Relaxed structures from a DFT study of an O vacancy near the interface of Hf0.5Zr0.5O2/SiO2 on Si(001)

They can include metastable forms and reference structures, such as a clean host or a free molecule. Learned potentials proposed many of the starting structures, and made any amorphous part.

A periodic cell (H4Hf17O129Si122Zr16, charge +1, net moment 1 μB), relaxed in r2SCAN:
288
Lattice="10.8885 0 0 0 10.8885 0 1.0861 -0.355 38.0228" pbc="T T T"
O 2.855 2.741 0.162
O 8.324 8.123 0.219
Si 9.468 9.277 0.247
Si 4.036 3.864 0.27
Si 1.593 1.739 0.403
Si 2.016 7.055 0.361
Si 4.117 9.4 0.409
Si 7.211 6.972 0.485
Si 7.518 1.808 0.554
Si 9.194 3.59 0.591
Si 0.253 8.156 1.542
Si 2.836 0.062 1.614
Si 8.492 0.03 1.713
Si 5.682 2.791 1.653
Si 3.037 5.471 1.722
Si 5.643 8.203 1.741
Si 8.322 5.389 1.8
Si 0.106 2.772 1.853
Si 4.28 1.389 2.972
Si 9.796 6.803 2.992
Si 1.538 9.541 2.995
Si 7.044 9.581 3.041
Si 1.569 4.165 3.064
Si 4.35 6.814 3.125
Si 9.789 1.304 3.192
Si 6.935 4.112 3.157
Si 5.639 0.037 4.388
Si 2.937 2.747 4.384
Si 0.222 5.497 4.446
Si 2.92 8.2 4.394
Si 8.413 8.175 4.376
Si 0.264 -0.043 4.498
Si 8.357 2.716 4.451
Si 5.652 5.476 4.539
Si 1.613 1.381 5.792
Si 6.989 1.371 5.788
Si 4.26 4.091 5.807
Si 9.742 4.101 5.781
Si 7.065 6.845 5.807
Si 1.577 6.852 5.786
Si 9.744 9.507 5.8
Si 4.294 9.554 5.766
Si 8.37 0.005 7.13
Si 0.222 2.737 7.148
Si 2.959 0.027 7.173
Si 5.645 2.739 7.153
Si 2.919 5.48 7.151
Si 8.4 5.459 7.177
Si 0.213 8.168 7.177
Si 5.67 8.2 7.152
Si 4.321 1.389 8.536
Si 9.723 1.371 8.491
Si 1.57 4.124 8.507
Si 7.007 4.092 8.511
Si 4.304 6.819 8.507
Si 9.75 6.817 8.55
Si 1.578 9.537 8.51
Si 7.035 9.554 8.519
Si 5.7 0.035 9.892
Si 11.063 -0.014 9.852
Si 8.354 2.717 9.878
Si 2.963 2.793 9.862
Si 5.658 5.455 9.887
Si 11.105 5.453 9.907
Si 2.958 8.191 9.88
Si 8.374 8.184 9.904
Si 1.57 1.385 11.094
Si 9.69 4.097 11.218
Si 1.591 6.831 11.238
Si 4.362 9.544 11.219
Si 7.032 1.367 11.311
Si 4.328 4.112 11.296
Si 6.998 6.823 11.251
Si 9.712 9.545 11.29
Si 2.974 0.095 12.439
Si 11.067 2.662 12.462
Si 2.972 5.525 12.63
Si 8.35 5.469 12.621
Si 11.114 8.18 12.613
Si 8.333 -0.032 12.728
Si 5.687 2.738 12.695
Si 5.687 8.193 12.665
Si 1.533 4.053 13.729
Si 1.676 9.612 13.775
Si 4.285 1.322 13.968
Si 9.792 1.329 13.953
Si 9.742 6.828 13.976
Si 7.024 4.124 14.07
Si 4.255 6.931 14.072
Si 7.005 9.491 14.191
Si 2.622 2.535 15.101
Si 10.958 5.195 15.114
Si 0.563 0.188 15.204
Si 8.748 2.969 15.24
Si 5.85 5.776 15.349
Si 3.277 8.779 15.267
Si 5.098 10.412 15.285
Si 8.248 7.861 15.517
O 1.568 1.403 15.629
O 9.869 4.086 15.703
O 7.065 6.773 15.787
H 0.881 5.813 16.183
O 3.037 3.366 16.429
O 8.221 2.189 16.569
O 11.204 10.25 16.594
H 5.382 -0.042 16.682
O 5.091 5.435 16.743
O 2.478 8.644 16.718
O 8.901 8.127 16.997
Si 1.28 9.362 17.583
O 6.489 3.585 17.853
Si 2.588 3.398 17.99
O 10.032 5.934 17.957
Si 7.864 2.748 18.054
O 1.065 3.995 18.12
Si 5.316 4.662 18.143
Si 9.771 7.515 18.251
O 11.214 8.258 18.268
O 2.686 1.902 18.564
O 9.222 3.513 18.557
O 3.835 4.216 18.659
Si 10.5 4.545 18.671
O 1.98 10.269 18.719
O 7.415 1.565 19.026
O 5.96 5.582 19.303
Si 2.09 0.775 19.547
O 8.995 7.706 19.674
O 0.594 1.298 19.912
O 6.661 10.102 19.986
O 10.724 4.87 20.229
Si 7.548 0.554 20.274
O 9.152 0.271 20.378
Si 6.359 5.248 20.838
O 2.964 0.607 20.886
Si 10.386 1.045 21.047
O 7.837 4.673 21.148
Si 9.165 7.772 21.331
Hf 5.997 8.847 21.34
O 5.3 4.164 21.454
O 6.282 6.712 21.526
O 7.143 1.2 21.688
O 3.294 5.783 21.701
O 10.284 8.833 21.705
Zr 9.736 4.493 21.849
O 10.039 2.445 21.873
O 4.145 8.28 21.969
O 7.818 8.568 22.094
O 2.863 3.166 22.189
Si 3.911 4.379 22.228
O 1.561 7.695 22.182
O 10.981 0.268 22.339
Si 3.029 7.199 22.422
O 5.371 10.337 22.603
Hf 3.171 1.046 22.806
O 11.323 4.863 23.147
Zr 0.665 9.221 23.156
Zr 7.58 6.677 23.347
O 2.567 9.997 23.31
Hf 6.591 0.876 23.57
O 4.91 1.976 23.604
O 1.586 1.827 23.732
O 3.853 4.605 23.888
O 6.47 5.024 23.851
O 8.882 4.951 23.876
Hf 10.439 1.549 23.961
O 8.429 2.023 24.018
O 3.338 7.204 24.097
O 5.873 7.634 24.109
Hf 1.854 3.841 24.186
Zr 4.429 9.22 24.155
O 11.483 7.831 24.733
Zr 10.447 6.029 24.803
O 8.747 7.469 24.812
O 10.63 10.648 24.787
O 6.261 10.173 24.913
Hf 5.045 5.943 25.023
O 3.721 0.349 25.099
Zr 7.527 3.642 25.055
O 10.984 3.11 25.264
O 1.412 5.474 25.513
O 6.598 1.707 25.568
Zr 4.548 2.233 25.77
O 2.697 3.026 25.922
O 5.599 4.043 25.975
Hf 2.165 7.327 26.065
O 3.713 8.781 26.083
O 6.724 6.279 26.356
O 3.784 6.054 26.567
O 8.633 9.756 26.575
O 9.771 5.986 26.665
Zr 6.828 -0.247 26.802
Hf 8.307 7.592 26.826
Hf 10.534 10.456 26.835
O 1.462 0.806 26.909
O 1.27 9.135 26.924
O 8.008 3.756 26.962
Zr 3.027 10.488 26.96
O 9.94 1.489 27.093
Hf 0.922 2.745 27.176
O 4.725 0.893 27.391
O 6.528 8.793 27.615
Zr 6.5 4.932 27.941
O 1.891 6.875 28.103
O 9.961 7.919 28.098
O 7.295 1.139 28.233
O 10.397 3.931 28.261
O 2.246 3.752 28.377
Hf 8.885 2.512 28.453
O 4.902 3.652 28.484
Zr 3.355 5.469 28.551
O 8.018 6.186 28.612
Hf 9.947 5.866 28.829
O 5.211 6.401 28.92
O 2.768 9.709 28.946
O 10.601 10.34 28.927
Zr 11.708 8.518 29.047
Zr 5.612 1.881 29.255
O 0.897 1.868 29.429
O 7.295 3.47 29.466
Hf 5.785 8.326 29.453
O 5.413 10.46 29.7
O 3.731 1.494 29.953
O 11.064 6.934 30.204
Hf 2.346 2.948 30.269
O 9.243 1.878 30.352
O 2.897 5.086 30.446
O 7.387 8.202 30.457
Hf 3.614 10.355 30.583
Zr 10.88 0.489 30.663
O 9.541 4.676 30.805
O 4.422 8.466 30.968
O 0.901 9.364 30.973
O 5.838 2.51 31.321
Zr 7.913 3.248 31.481
O 1.973 0.862 31.679
O 1.041 3.679 31.721
Si 10.572 4.506 32.027
Si 7.709 8.418 32.023
O 3.489 3.358 32.151
O 7.079 4.961 32.157
Hf 11.16 7.862 32.214
O 2.394 7.214 32.333
O 9.17 7.862 32.302
O 9.879 0.12 32.391
O 7.459 9.969 32.387
Zr 2.51 5.175 32.544
Si 4.828 2.596 32.596
O 7.789 1.718 32.739
O 11.219 5.813 32.709
O 3.219 9.838 32.771
O 6.502 7.613 32.855
Si 8.398 0.255 33.016
O 4.277 1.116 32.998
O 4.734 5.954 33.043
Hf 4.061 7.957 33.021
Si 2.761 0.476 33.068
O 9.76 3.597 33.145
Si 6.381 5.96 33.181
O 5.435 3.328 33.928
O 11.21 8.716 34.013
O 1.936 0.78 34.393
O 2.428 5.215 34.516
O 8.243 0.065 34.641
O 7.193 5.846 34.597
Si 9.984 3.443 34.797
O 3.416 7.638 34.897
O 11.508 2.886 35.152
O 8.794 2.515 35.346
O 9.267 7.473 35.34
O 3.484 2.554 35.426
Si 5.11 2.812 35.45
O 9.645 4.915 35.367
Si 10.764 8.147 35.44
Si 1.956 1.96 35.511
Si 8.495 6.064 35.549
Si 2.448 6.479 35.521
Si 7.807 1.254 35.639
O 6.196 1.591 35.621
O 11.833 7.002 35.848
O 5.436 3.825 36.698
O 10.805 9.242 36.682
O 1.865 1.278 36.988
O 2.889 5.905 36.988
O 8.153 0.796 37.147
O 7.88 5.999 37.06
H 5.851 9.618 37.224
H 10.779 3.67 37.295
O 4.118 7.909 37.972

A periodic cell (H4Hf17O129Si122Zr16, charge +2), relaxed in r2SCAN:
288
Lattice="10.8885 0 0 0 10.8885 0 1.0861 -0.355 38.0228" pbc="T T T"
O 2.843 2.753 0.141
O 8.313 8.128 0.176
Si 4.027 3.872 0.313
Si 9.449 9.292 0.281
Si 1.998 7.08 0.412
Si 4.094 9.411 0.42
Si 1.59 1.756 0.469
Si 7.182 7.007 0.516
Si 7.498 1.808 0.596
Si 9.169 3.594 0.62
Si 2.828 0.072 1.631
Si 0.235 8.18 1.559
Si 8.484 0.043 1.738
Si 5.669 2.804 1.673
Si 3.03 5.49 1.739
Si 8.3 5.413 1.797
Si 5.626 8.236 1.758
Si 0.095 2.802 1.879
Si 4.268 1.404 2.992
Si 9.776 6.822 3.002
Si 1.527 9.561 3.014
Si 1.558 4.194 3.089
Si 4.344 6.837 3.141
Si 7.03 9.604 3.064
Si 9.783 1.325 3.212
Si 6.926 4.135 3.167
Si 5.63 0.062 4.397
Si 8.348 2.741 4.45
Si 2.928 2.771 4.385
Si 0.212 5.53 4.45
Si 2.912 8.221 4.395
Si 8.403 8.197 4.376
Si 0.261 -0.018 4.506
Si 5.65 5.501 4.543
Si 1.61 1.407 5.797
Si 6.98 1.4 5.791
Si 4.254 4.115 5.805
Si 9.735 4.128 5.78
Si 1.567 6.884 5.79
Si 7.061 6.87 5.812
Si 9.735 9.531 5.799
Si 4.285 9.577 5.77
Si 8.367 0.035 7.112
Si 0.219 2.768 7.133
Si 5.638 2.768 7.145
Si 2.914 5.509 7.132
Si 5.666 8.228 7.139
Si 2.957 0.055 7.166
Si 8.399 5.489 7.169
Si 0.209 8.201 7.169
Si 4.317 1.417 8.531
Si 9.722 1.4 8.472
Si 7.004 4.122 8.498
Si 1.572 4.153 8.489
Si 4.297 6.847 8.488
Si 9.753 6.848 8.541
Si 1.572 9.572 8.504
Si 7.033 9.587 8.499
Si 11.064 0.031 9.832
Si 8.358 2.747 9.845
Si 2.957 2.824 9.841
Si 5.705 0.064 9.867
Si 5.651 5.486 9.854
Si 11.115 5.483 9.88
Si 2.956 8.221 9.85
Si 8.378 8.228 9.872
Si 1.561 1.432 11.089
Si 9.705 4.119 11.182
Si 1.599 6.862 11.215
Si 6.997 6.861 11.199
Si 4.359 9.576 11.188
Si 7.039 1.403 11.281
Si 4.326 4.144 11.27
Si 9.712 9.593 11.265
Si 2.982 0.135 12.394
Si 11.063 2.708 12.463
Si 8.362 5.508 12.531
Si 2.978 5.553 12.602
Si 5.689 8.217 12.61
Si 11.119 8.223 12.56
Si 8.342 0.022 12.702
Si 5.694 2.771 12.651
Si 1.538 4.104 13.735
Si 1.685 9.646 13.727
Si 4.295 1.36 13.928
Si 9.728 6.867 13.896
Si 9.781 1.383 13.974
Si 7.059 4.172 13.988
Si 4.293 6.933 14.037
Si 6.993 9.534 14.123
Si 0.587 0.232 15.143
Si 2.64 2.562 15.061
Si 10.939 5.271 15.07
Si 8.746 3.069 15.221
Si 3.308 8.78 15.168
Si 5.094 10.434 15.23
Si 5.915 5.787 15.287
Si 8.228 7.91 15.396
O 1.587 1.437 15.616
O 9.857 4.184 15.743
O 7.08 6.817 15.819
H 0.806 5.947 16.153
O 3.071 3.333 16.438
H 5.365 -0.045 16.643
O 8.141 2.395 16.601
O 2.505 8.588 16.632
O 11.265 10.3 16.564
O 5.218 5.261 16.674
O 8.957 8.269 16.852
Si 1.374 9.391 17.468
Si 2.548 3.478 17.945
O 1.066 4.184 18.012
Si 7.921 2.857 18.116
O 9.957 6.125 18.062
Si 9.787 7.736 18.127
Si 5.292 4.677 18.151
O 6.464 3.547 18.259
O 11.263 8.383 18.262
O 9.268 3.655 18.608
Si 10.534 4.712 18.607
O 2.188 10.28 18.571
O 2.456 2.043 18.671
O 3.8 4.25 18.657
O 7.809 1.547 19.077
O 5.789 5.772 19.251
Si 2.026 0.726 19.454
O 8.96 8.187 19.509
O 11.297 0.865 19.748
O 6.385 10.253 19.89
Si 7.4 0.569 20.249
O 10.837 4.926 20.195
O 8.996 -0.191 20.527
Si 6.308 5.396 20.732
O 7.766 4.728 20.848
O 2.839 0.61 20.851
Si 8.998 8.995 20.891
Si 10.322 0.84 20.988
Hf 5.668 8.95 21.22
O 5.311 4.328 21.478
Zr 9.617 4.336 21.53
O 6.276 6.866 21.46
O 9.84 2.249 21.586
O 7.144 1.2 21.682
O 3.883 8.242 21.709
O 3.117 5.73 21.782
O 7.657 8.865 21.843
O 10.179 8.728 21.876
O 2.933 3.139 22.249
O 10.931 0.209 22.33
Si 3.92 4.41 22.262
Si 2.909 7.177 22.462
O 1.355 7.512 22.473
O 9.293 6.081 22.585
O 5.188 10.4 22.573
Hf 3.228 1.016 22.73
O 10.992 4.248 23.195
Zr 7.591 7.056 23.203
Zr 11.525 9.274 23.288
O 2.544 9.981 23.359
Hf 6.609 0.949 23.612
O 4.915 1.971 23.649
O 1.618 1.719 23.679
Hf 10.462 1.655 23.899
O 3.978 4.614 23.908
O 6.9 5.27 23.928
O 8.472 2.312 23.966
O 3.388 7.252 24.072
O 5.845 7.725 24.083
Hf 1.886 3.741 24.23
Zr 10.532 6.148 24.235
Zr 4.417 9.274 24.276
O 8.834 7.654 24.655
O 10.5 -0.149 24.803
O 6.462 10.172 24.779
O 11.432 7.952 24.871
Hf 5.136 5.962 25.034
O 3.925 0.252 25.22
Zr 7.755 3.829 25.204
O 1.383 5.516 25.184
O 11.096 2.882 25.393
O 6.689 1.672 25.6
O 9.236 5.345 25.551
Zr 4.65 2.283 25.836
O 2.75 2.987 25.911
O 5.741 4.099 25.923
Hf 2.143 7.26 26.106
O 3.625 8.713 26.08
O 3.782 5.958 26.49
O 6.712 6.41 26.477
Hf 8.581 7.248 26.64
O 8.643 9.405 26.826
Zr 6.948 10.62 26.754
Hf 10.579 10.364 26.851
O 1.538 0.678 26.965
O 1.317 9.087 27.027
Zr 3.19 10.442 27.084
O 9.942 1.339 27.238
O 7.938 3.669 27.154
Hf 0.965 2.595 27.291
O 4.654 1.1 27.497
O 10.364 7.146 27.626
O 5.76 9.352 27.615
Zr 6.541 4.951 28.053
O 2.122 6.892 28.151
O 7.281 1.059 28.294
O 10.396 3.887 28.26
O 2.248 3.707 28.4
Hf 8.852 2.415 28.542
O 4.944 3.741 28.509
O 8.2 6.114 28.546
Zr 3.462 5.397 28.595
O 5.251 6.476 28.935
O 10.574 10.077 28.934
O 2.905 9.657 29.026
Hf 10.037 5.692 29.079
Zr 1.018 8.455 29.074
O 0.877 1.79 29.442
Zr 5.601 1.822 29.36
Hf 5.611 8.477 29.452
O 7.299 3.424 29.574
O 5.395 -0.239 29.984
O 3.662 1.55 30.002
O 11.111 6.964 30.212
Hf 2.282 2.958 30.338
O 7.315 8.319 30.306
O 9.263 1.82 30.414
O 2.85 5.074 30.44
Zr 10.858 0.387 30.686
Hf 3.557 10.446 30.744
O 9.563 4.656 30.907
O 4.396 8.545 31.035
O 1.028 9.356 30.98
O 5.819 2.491 31.394
Zr 7.895 3.209 31.587
O 1.894 0.875 31.745
O 1.023 3.692 31.814
Si 7.694 8.418 31.891
O 9.177 7.87 32.091
O 3.48 3.384 32.159
Si 10.565 4.508 32.171
O 7.052 4.93 32.171
Hf 11.165 7.897 32.27
O 9.873 0.028 32.39
O 2.393 7.225 32.354
O 7.459 9.935 32.377
Si 4.788 2.591 32.649
Zr 2.527 5.194 32.614
O 6.526 7.579 32.733
O 7.805 1.656 32.767
O 11.199 5.856 32.764
O 3.134 9.847 32.856
O 4.19 1.105 32.98
Si 8.395 0.188 33.059
O 4.719 5.978 33.059
Hf 4.038 7.976 33.093
Si 2.669 0.486 33.16
O 9.72 3.602 33.233
Si 6.374 5.967 33.177
O 5.405 3.307 33.966
O 11.133 8.753 34.025
O 1.846 0.796 34.465
O 2.419 5.228 34.548
O 7.162 5.882 34.591
O 8.23 0.025 34.673
Si 9.942 3.443 34.91
O 3.382 7.64 34.924
O 11.482 2.917 35.204
O 9.224 7.485 35.309
O 3.455 2.541 35.423
O 8.754 2.481 35.374
O 9.574 4.922 35.426
Si 5.088 2.79 35.507
Si 10.708 8.169 35.475
O 6.166 1.551 35.619
Si 1.92 1.979 35.596
Si 8.44 6.093 35.593
Si 2.408 6.49 35.58
Si 7.776 1.212 35.691
O 11.782 7.005 35.8
O 5.435 3.816 36.716
O 10.785 9.259 36.693
O 1.841 1.286 37.046
O 2.832 5.923 37.028
O 7.804 6.057 37.077
O 8.126 0.767 37.185
H 5.821 9.624 37.224
H 10.737 3.654 37.31
O 4.101 7.915 37.96

A periodic cell (H4Hf17O129Si122Zr16), relaxed in r2SCAN:
288
Lattice="10.8885 0 0 0 10.8885 0 1.0861 -0.355 38.0228" pbc="T T T"
O 2.894 2.732 0.138
O 8.363 8.107 0.203
Si 4.065 3.869 0.279
Si 9.496 9.274 0.266
Si 1.63 1.74 0.424
Si 2.045 7.058 0.374
Si 4.153 9.389 0.418
Si 7.239 6.973 0.511
Si 7.546 1.809 0.573
Si 9.23 3.588 0.607
Si 0.293 8.166 1.545
Si 2.881 0.061 1.613
Si 8.534 0.034 1.718
Si 5.72 2.806 1.656
Si 3.076 5.477 1.722
Si 8.364 5.395 1.806
Si 5.685 8.21 1.757
Si 0.153 2.781 1.864
Si 4.33 1.391 2.979
Si 9.845 6.807 3.005
Si 1.591 9.543 3.005
Si 1.62 4.17 3.082
Si 4.399 6.813 3.136
Si 7.094 9.586 3.06
Si 9.841 1.305 3.201
Si 6.985 4.116 3.17
Si 5.697 0.049 4.394
Si 2.998 2.755 4.388
Si 2.98 8.206 4.396
Si 8.474 8.184 4.384
Si 0.326 -0.034 4.502
Si 8.415 2.722 4.451
Si 0.283 5.51 4.453
Si 5.713 5.486 4.547
Si 1.681 1.387 5.804
Si 7.055 1.379 5.799
Si 4.327 4.097 5.818
Si 9.806 4.106 5.788
Si 1.645 6.863 5.797
Si 7.132 6.852 5.822
Si 9.814 9.515 5.812
Si 4.36 9.56 5.775
Si 8.447 0.021 7.131
Si 0.295 2.749 7.149
Si 3.036 0.037 7.178
Si 5.721 2.753 7.16
Si 2.993 5.495 7.153
Si 8.476 5.469 7.183
Si 0.294 8.181 7.184
Si 5.745 8.216 7.156
Si 4.402 1.4 8.545
Si 9.806 1.38 8.502
Si 1.647 4.137 8.51
Si 7.092 4.099 8.527
Si 4.385 6.83 8.514
Si 1.667 9.545 8.527
Si 7.121 9.569 8.524
Si 9.838 6.825 8.557
Si 11.156 0 9.855
Si 5.797 0.055 9.89
Si 8.451 2.732 9.891
Si 3.047 2.813 9.855
Si 0.304 5.464 9.916
Si 5.749 5.476 9.886
Si 3.053 8.199 9.894
Si 8.473 8.204 9.897
Si 1.656 1.412 11.097
Si 9.787 4.112 11.248
Si 7.108 6.842 11.246
Si 4.476 9.558 11.224
Si 7.134 1.378 11.325
Si 4.415 4.135 11.291
Si 1.684 6.834 11.258
Si 9.817 9.552 11.298
Si 3.082 0.12 12.401
Si 11.17 2.682 12.487
Si 3.075 5.536 12.647
Si 8.448 5.504 12.631
Si 11.213 8.185 12.628
Si 8.453 -0.025 12.734
Si 5.788 2.777 12.676
Si 5.833 8.218 12.663
Si 1.797 9.634 13.744
Si 1.655 4.051 13.774
Si 4.405 1.341 13.926
Si 9.886 1.346 13.982
Si 9.852 6.83 14.024
Si 7.107 4.168 14.073
Si 4.399 6.955 14.053
Si 7.181 9.482 14.226
Si 2.759 2.506 15.107
Si 11.047 5.168 15.137
Si 0.68 0.187 15.174
Si 8.796 2.988 15.235
Si 3.481 8.849 15.17
Si 5.272 10.457 15.221
Si 5.951 5.819 15.381
O 1.691 1.385 15.642
Si 8.401 7.834 15.634
O 9.938 4.076 15.733
O 7.174 6.785 15.889
H 0.944 5.793 16.222
O 3.229 3.264 16.466
H 5.474 -0.006 16.636
O 8.157 2.254 16.553
O 11.339 10.206 16.553
O 5.115 5.489 16.749
O 2.8 8.813 16.681
O 9.075 8.027 17.148
Si 1.488 9.341 17.478
Si 2.704 3.347 17.994
O 6.654 3.85 17.971
O 0.705 8.023 17.961
Si 7.88 2.803 18.053
O 1.178 3.94 18.052
O 10.153 5.809 18.067
Si 5.366 4.801 18.186
Si 10.128 7.416 18.259
O 2.662 1.875 18.634
O 9.324 3.376 18.561
O 3.933 4.184 18.694
Si 10.621 4.381 18.691
O 1.975 10.22 18.744
O 7.269 1.653 18.989
O 5.868 5.845 19.326
Si 2.001 0.735 19.553
O 9.87 7.75 19.846
O 11.359 1.156 19.924
O 6.417 10.201 19.906
Si 7.333 0.631 20.231
O 8.927 0.296 20.334
O 10.87 4.538 20.265
Si 6.39 5.63 20.847
O 2.852 0.605 20.904
Si 10.199 0.987 21.018
O 7.838 4.959 21.079
Hf 5.623 9.139 21.332
O 6.471 7.183 21.423
Si 10.241 7.24 21.389
O 6.844 1.227 21.643
O 5.253 4.706 21.574
O 2.862 5.853 21.619
O 3.772 8.316 21.645
Zr 9.693 4.521 21.834
O 1.034 7.794 21.824
O 9.942 2.375 21.874
O 2.975 3.232 22.205
Si 3.778 4.629 22.194
Si 2.604 7.341 22.206
O 10.602 0.08 22.31
O 9.538 8.285 22.476
O 4.767 10.543 22.636
O 7.047 9.446 22.701
Hf 3.119 1.102 22.775
O 11.315 4.869 23.152
Zr 7.431 7.5 23.344
O 2.185 10.013 23.309
Zr 11.188 9.3 23.407
Hf 6.488 0.669 23.55
O 1.418 1.882 23.533
O 4.873 1.974 23.708
O 3.734 4.877 23.834
Hf 10.294 1.609 23.901
O 8.987 4.526 23.932
O 6.71 5.474 23.886
O 2.819 7.451 23.86
O 8.269 1.86 23.959
O 5.496 7.74 24.077
Hf 1.813 3.843 24.161
Zr 4.023 9.285 24.172
O 10.513 -0.191 24.825
O 11.236 7.761 24.782
Zr 7.44 3.604 24.932
Zr 10.263 5.879 24.867
Hf 5.09 5.954 25.012
O 8.576 7.413 24.952
O 5.904 10.13 25.011
O 3.454 0.349 25.104
O 10.939 3.053 25.262
O 6.548 1.594 25.599
O 1.259 5.417 25.558
Zr 4.511 2.173 25.78
O 5.537 4.027 25.766
O 2.654 2.995 25.865
Hf 1.98 7.289 26.04
O 3.488 8.755 26.083
O 3.661 6.082 26.476
O 6.568 6.323 26.487
O 8.515 9.729 26.578
O 9.669 5.956 26.746
Zr 6.669 10.628 26.804
O 7.896 3.72 26.88
O 1.094 9.122 26.941
Hf 10.383 10.466 26.905
O 1.341 0.801 26.974
Hf 8.188 7.578 26.959
Zr 2.886 10.474 26.992
O 9.84 1.5 27.099
Hf 0.837 2.743 27.157
O 4.648 0.771 27.387
O 6.44 8.766 27.679
Zr 6.437 4.885 27.931
O 1.774 6.855 28.088
O 9.834 7.894 28.198
O 7.21 1.102 28.261
O 4.868 3.53 28.308
O 2.192 3.719 28.344
O 10.312 3.908 28.276
Hf 8.776 2.51 28.439
Zr 3.25 5.468 28.477
O 7.929 6.124 28.683
Hf 9.871 5.831 28.896
O 5.099 6.339 28.923
O 2.662 9.676 28.962
O 10.484 10.334 28.962
Zr 11.612 8.502 29.072
Zr 5.54 1.83 29.262
O 11.709 1.869 29.467
O 7.211 3.467 29.465
Hf 5.68 8.273 29.486
O 5.321 10.431 29.739
O 3.646 1.475 29.938
O 11.03 6.905 30.233
O 9.158 1.88 30.343
Hf 2.283 2.949 30.264
O 2.838 5.065 30.397
O 7.291 8.17 30.481
Hf 3.517 10.335 30.6
Zr 10.805 0.499 30.689
O 9.489 4.665 30.832
O 4.319 8.44 30.979
O 11.712 9.36 30.988
O 5.771 2.504 31.311
Zr 7.848 3.239 31.487
O 1.914 0.848 31.701
O 0.995 3.683 31.729
Si 7.651 8.413 32.036
O 3.445 3.36 32.141
Si 10.523 4.495 32.056
O 7.033 4.96 32.17
Hf 11.111 7.853 32.244
O 2.343 7.206 32.349
O 9.118 7.865 32.293
O 9.819 0.15 32.419
O 7.413 9.969 32.385
Zr 2.466 5.173 32.541
Si 4.776 2.593 32.602
O 7.714 1.717 32.745
O 11.164 5.805 32.733
O 3.169 9.833 32.787
O 6.453 7.615 32.887
Si 8.333 0.26 33.036
O 4.225 1.113 32.996
Hf 4.012 7.95 33.048
Si 2.711 0.472 33.089
O 4.693 5.95 33.051
O 9.721 3.576 33.163
Si 6.34 5.955 33.206
O 5.399 3.32 33.926
O 11.169 8.715 34.026
O 1.904 0.777 34.419
O 2.399 5.213 34.508
O 7.161 5.842 34.614
O 8.18 0.061 34.654
Si 9.955 3.433 34.821
O 3.37 7.633 34.906
O 11.482 2.879 35.165
O 9.236 7.47 35.34
O 8.764 2.501 35.353
O 3.457 2.566 35.421
O 9.611 4.908 35.374
Si 1.936 1.96 35.54
Si 5.085 2.82 35.464
Si 2.413 6.464 35.538
Si 10.734 8.141 35.461
O 6.165 1.591 35.635
Si 8.466 6.062 35.574
Si 7.773 1.249 35.672
O 11.792 6.976 35.838
O 5.432 3.843 36.69
O 10.811 9.24 36.687
O 1.875 1.279 37.012
O 2.875 5.909 36.995
O 7.87 6.003 37.085
O 8.145 0.794 37.168
H 5.892 9.601 37.23
H 10.804 3.665 37.304
O 4.164 7.893 37.957
